Computed values

Q: What does DD-r2SCAN give for the S–Sn complex (S(O)–Sn(Si)) in α-quartz silicon dioxide (P3_221) (net spin 0 μB at charge +2 and 1 μB at charge +1, in a metastable form at charge +1) (remark: it has rearranged away from the named sites; one charge is never the lowest (negative U); such values missed their lab check)?
A: The reorganisation energy λ for q = +2, starting at the q = +1 equilibrium geometry is 2.04 eV and the reorganisation energy λ for q = +1, starting at the q = +2 equilibrium geometry is 2.29 eV.

Q: What does PBEsol ΔSCF on r2SCAN+rVV10 geometries give for a Cl atom (bonded to Si, and to Hf of the surface; accepting an H bond from O; one of 2 alike) of intact adsorbed SiCl4 on hydroxylated monoclinic HfO2(001), with 7.6 bridging OH per nm² (coverage 0.95 per nm²) (remark: not checked against measurements)?
A: The Cl 2p3/2 binding energy shift relative to Cl bonded to Si in gas-phase SiCl4 is -2.74 eV.